Q: What does r2SCAN-D4//ωB97X-D3(BJ) give for the gas-phase ion-pair formation e⁻ + AlMe(NH2) → AlMe⁺ + NH2⁻ + e⁻ (remark: not checked against measurements)?
A: The 0 K thermochemical threshold energy is 10.17 eV.

Q: What does optB88-vdW on rev-vdW-DF2 geometries give for an ordered monolayer of the thiol C4H10S (R-SH → RS* + ½ H2, R = butyl) on bare Ni(111) substrate (remark: not checked against measurements; a small difference, which magnifies errors)?
A: The differential reaction energy per molecule from 3.85 to 4.81 molecules/nm² (negative = favorable) is -2.2 eV and the differential reaction energy per molecule from 4.81 to 5.50 molecules/nm² (negative = favorable) is -1.8 eV.